DFT results

Q: What does mTASK give for As1 Li4 P3 Sr4 (Pm)?
A: The electron effective mass is 0.54 mₑ.

Task: estimate the r²SCAN+rVV10 result for Br6 Ca2 Pb1 (P-31m).
Answer: electron effective mass 0.72 mₑ

Task: estimate the LDA+U result for Al1 N1 O1 Zn1 (Pca2<sub>1</sub>).
Answer: electron effective mass 0.29 mₑ

When BaO (phase not stated) is measured, the electron mass is 0.59 m_e (600 K, Hall mobility).
Q: What does MVS give for rocksalt barium oxide?
A: The electron effective mass is 0.51 mₑ.

Q: What does SOGGA give for Au1 I2 Rb3 (I4/mmm)?
A: The electron effective mass is 0.61 mₑ.

Q: What does r2SCAN meta-GGA give for P2 Sr1 Zn2 (I4/mmm)?
A: The electron effective mass is 0.27 mₑ.

Q: What does AK13 give for ordered Zn<sub>0.2</sub>Cd<sub>0.8</sub>S (I-4)?
A: The electron effective mass is 0.28 mₑ.

Task: estimate the DFT-LDA result for a 2D sheet of Mg1 O6 Si2 Sn1 (R3) (number of layers: 2).
Answer: electron effective mass 1.26 mₑ

Q: What does HSE06 hybrid DFT give for NaBGeO4 (I-4)?
A: The electron effective mass is 0.51 mₑ.

Q: What does BEEF-vdW give for a 2D sheet of Br1 H1 Hf1 Se1 (R3m) (1-layer)?
A: The electron effective mass is 1.18 mₑ.

Task: estimate the rev-vdW-DF2 result for Nb3VO10 (Pm).
Answer: electron effective mass 1.20 mₑ

Q: What does rVV10 give for a 2D sheet of Bi1 Si1 Te3 (P-31m) (number of layers: 2)?
A: The electron effective mass is 0.11 mₑ.